Simulation summary

Ag/[B]-LAU (4 Ge) by r²SCAN-D4 => Eb(CO) 27.7 kJ/mol, Eb(CO2) 45.2 kJ/mol, calculated density 2.79 g/cm³, diameter of the largest sphere that can pass through the pores 2.6 Å